DFT results

At the PBE level, neutral antisite C on the N sublattice in Cs2FeCdC6N6 in Fm-3m, cubic (periodic cell with 32 atoms) shows a total spin magnetic moment of the cell of 1 μ_B and a maximum local spin moment of 0.638 μ_B.